First-principles data

formula	symmetry	system	method	remark	result
Ag2HgGeSe3Te	No. 8	under 3 GPa	HSE06 hybrid DFT	-	calculated band gap 0.53 eV
WSe3	Pm-3m	+0.8% biaxial strain in the (001) plane	GFN1-xTB (tight binding)	-	strain energy 2.429 meV/atom; half-trace of the in-plane stress tensor (compression negative) 1.602 GPa
Li2MgGeSe3S	No. 1	-	r2SCAN meta-GGA	doubtful	reciprocal of the direction-averaged inverse hole effective mass 0.672 m0
ordered Cd0.75Hg0.25S0.75Te0.25	No. 156	-	r2SCAN meta-GGA	-	density ρ 5.679 g/cm3; ⟨d_NN⟩ 2.587 Å; a-axis lattice constant 4.286 Å; lattice constant c 14.00 Å; average Hg-site bond length (4 nearest neighbors) 2.591 Å